Calculations on cotunnite-type SnCl2 (Pnma) with HSE06@PBE yield a calculated minimum direct band gap of 4.248 eV. Experiment gives it a band gap of 3.9 eV.
Calculations on ordered Ge₀.₇₅Si₀.₂₅O₂ (Immm, orthorhombic) (under uniaxial strain of -3.6% in the [100] direction) with PBE0@PBE yield a calculated minimum direct band gap of 4.950 eV.
Calculations on Y2SSe2 (P-6m2) (+1% biaxial strain in the (0001) plane) with GW (G0W0 from PBE) yield a calculated minimum direct band gap of 2.809 eV.
With HSE06@PBE, we obtain for Be₂C (Fm3̄m, cubic) (under uniaxial strain of -1.5% in the [111] direction) a calculated minimum direct band gap of 4.961 eV.